{"formula": "Sn3Pd2Mg8", "sg": "Cmmm, No. 65", "case": "(100)-oriented surface, d_slab = 13.0 Å", "xc": "optB86b-vdW", "E_vac − E_F [eV]": 3.98}
{"formula": "Co2Pt3Ni", "sg": "P-3m1", "case": "(0001) surface, 12.9 Å film", "xc": "r²SCAN", "E_vac − E_F [eV]": 4.85}
{"formula": "AlNiP", "sg": "F-43m, No. 216", "case": "(110)-oriented surface, d_slab = 15.4 Å", "xc": "LDA", "E_vac − E_F [eV]": 4.61}
{"formula": "AgCu8", "sg": "R-3", "case": "(0001) surface, 18.8 Å film", "xc": "HSE", "E_vac − E_F [eV]": 4.58}
{"formula": "RhSc3", "sg": "Pnma, No. 62", "case": "(110)-oriented surface, d_slab = 7.8 Å", "xc": "r2SCAN+D3(BJ)", "E_vac − E_F [eV]": 3.63}
{"formula": "InCoTi2", "sg": "C2/m, No. 12", "case": "(100)-oriented surface, d_slab = 6.2 Å", "xc": "LDA", "E_vac − E_F [eV]": 3.22}
{"formula": "Co2RhFe", "sg": "I-4m2, No. 119", "case": "(100)-oriented surface, d_slab = 5.4 Å", "xc": "r2SCAN+rVV10", "E_vac − E_F [eV]": 4.56}
{"formula": "Sn2VS4Se2", "sg": "C2/m, No. 12", "case": "2D slab, 1L", "xc": "r2SCAN+D3(BJ)", "E_vac − E_F [eV]": 6.24}
{"formula": "RhZrMg", "sg": "Pnma, No. 62", "case": "(010)-oriented surface, d_slab = 9.4 Å", "xc": "r2SCAN+SOC", "E_vac − E_F [eV]": 3.88}
{"formula": "HfTe2Cl2", "sg": "C2/m, No. 12", "case": "(110)-oriented surface, d_slab = 10.7 Å", "xc": "MS-PBEl", "E_vac − E_F [eV]": 5.03}
{"formula": "SnTiSSe3", "case": "neutral point defect Sn_{Se} (site 4 of 6) in a sheet, 36-atom supercell", "xc": "GGA-PBEsol", "remark": "doubtful", "E_vac − E_F [eV]": 5.21}
{"formula": "PdNb", "case": "film, in (100) orientation,, film thickness ~9 Å, plane indexed on the ordered lattice", "xc": "LDA", "E_vac − E_F [eV]": 4.73}
{"formula": "NiPt3La3", "sg": "Imm2, No. 44", "case": "(100)-oriented surface, d_slab = 8.1 Å", "xc": "r²SCAN", "E_vac − E_F [eV]": 3.06}
{"formula": "PdY2Ge2", "sg": "P4/mbm, No. 127", "case": "(100)-oriented surface, d_slab = 13.5 Å", "xc": "r2SCAN+SOC", "E_vac − E_F [eV]": 3.24}
{"formula": "ZrTi3Nb3", "case": "(001) film, about 15 Å thick (on the ordered crystal's own axes)", "xc": "HSE", "E_vac − E_F [eV]": 3.21}
{"formula": "NiTbSb2", "sg": "P4/nmm, No. 129", "case": "(100)-oriented surface, d_slab = 4.3 Å", "xc": "GGA-PBEsol", "E_vac − E_F [eV]": 4.09}
{"formula": "TiLaSb2", "sg": "P4/nmm, No. 129", "case": "(101)-oriented surface, d_slab = 11.9 Å", "xc": "r2SCAN+SOC", "E_vac − E_F [eV]": 4.07}
{"formula": "SnZn2Sc2", "sg": "P4/mbm, No. 127", "case": "(100)-oriented surface, d_slab = 13.6 Å", "xc": "HSE", "E_vac − E_F [eV]": 3.48}
{"formula": "NiCo4", "sg": "C2/m, No. 12", "case": "(100)-oriented surface, d_slab = 7.1 Å", "xc": "vdW-DF2", "E_vac − E_F [eV]": 4.46}
{"formula": "Ir2Ti2Ca", "sg": "I4/mmm, No. 139", "case": "(100)-oriented surface, d_slab = 6.3 Å", "xc": "BLYP", "E_vac − E_F [eV]": 2.72}
{"formula": "InLa", "case": "film, in (110) orientation,, t ≈ 14 Å, outermost In atoms replaced with Cd", "xc": "AM05", "E_vac − E_F [eV]": 2.37}
{"formula": "Al12Si", "sg": "Im-3, No. 204", "case": "(001)-oriented surface, d_slab = 11.4 Å", "xc": "v2-sregTM", "E_vac − E_F [eV]": 4.09}
{"formula": "AlIn2NiIr2Ti3", "sg": "Amm2, No. 38", "case": "(010)-oriented surface, d_slab = 6.3 Å", "xc": "r²SCAN", "E_vac − E_F [eV]": 4.49}
{"formula": "Bi3Ca2", "sg": "C2/m, No. 12", "case": "(110)-oriented surface, d_slab = 12.0 Å", "xc": "SCAN+rVV10", "E_vac − E_F [eV]": 4.00}